DFT results

compound & space group & system & theory & calculated VBM–CBM gap [eV] \\
\hline
Cs2PdS2 & Cmc21 & - & DFT-HSE06 & 2.22 \\
(001) AgAl surface & Pmmn, orthorhombic & 18.9 Å film & DFT-r2SCAN & 0.00 \\